{"compound": "bare NiSi(010), in the setting Pnma, whose b is the shortest axis versus amorphous SiO2 with 4.1 OH per nm²", "system": "initial uptake of HfCl4 after the inhibitor butanethiol (100 Pa; a full layer wherever it stays), precursor partial pressure 10 Pa", "method": "transition-state theory on rev-vdW-DF2//r²SCAN+rVV10 (no better than guessing on published processes)", "remark": "this method missed its lab check on sticking probabilities; first steps on ideal surfaces, not a film's selectivity; one patch of a glass that a learned potential made; the limits are for a further step that takes 1 s or no time; the slab has a lower form; this approach missed its lab check on selectivity; uptake on NiSi(010) may be too low", "lower-bound log₁₀ uptake-rate ratio, NiSi(010)/SiO2, at 150 °C": -10.8, "lower-bound log₁₀ uptake-rate ratio, NiSi(010)/SiO2, at 250 °C": -11.6, "lower-bound log₁₀ uptake-rate ratio, NiSi(010)/SiO2, at 350 °C": -11.8, "upper bound of the log10 uptake-rate ratio of NiSi(010) to SiO2 at 150 °C": -8.3, "upper bound of the log10 uptake-rate ratio of NiSi(010) to SiO2 at 250 °C": -7.3, "upper bound of the log10 uptake-rate ratio of NiSi(010) to SiO2 at 350 °C": -6.2}